Formula; Symmetry; Case; Theory; ⟨vF⟩ [×10⁵ m/s]
covellite cupric sulfide; -; r2SCAN-optimized geometry; HSE06; 6.29
Ir3Si; I4/mcm; r2SCAN-optimized geometry; LAK; 2.70